DFT (r2SCAN) run on KTcO₄ (I4₁/a, no. 88), at 3 GPa finished: mean electron mass = 2.59 m_e
DFT (PBEsol) run on Li2TaNbO6 (R3) finished: hole mass (harmonic mean over directions) = 1.757 m_e
DFT (PBEsol) run on Mg₄H₇F (Amm2, no. 38), -1% uniaxial strain along [010] finished: lattice constant a = 6.043 Å, lattice constant b = 6.267 Å, lattice constant c = 6.393 Å, density = 1.691 g/cm³, mean distance to the nearest neighbour = 1.923 Å, shortest distance from H to its first shell of neighbours = 1.907 Å
DFT (PBE) run on Sc2GaN3 (P-3m1) finished: computed smallest direct gap = 2.005 eV
PET-MAD-S 1.6 (machine-learned potential) run on La₂NCl₃ (Ibam, no. 72), +1% biaxial strain in the (001) plane, other dimensions held finished: energy relative to the unstrained cell = 1.535 meV/atom, mean in-plane stress, positive in tension = 0.977 GPa
HSE06@PBE run on PbS (Cmcm, no. 63) (remark: doubtful) finished: computed smallest direct gap = 1.549 eV; vs measured: PbS (rocksalt, Fm-3m): smallest direct gap 0.41 eV (300 K, direct)
hybrid DFT (HSE06) run on ordered Na₀.₅Li₀.₅TaO₂ (P3̄m1, no. 164) finished: computed band gap = 2.46 eV
DFT (PBEsol) run on MgSnSb₂ (R3m, no. 160) finished: energy of formation = -0.06 eV/atom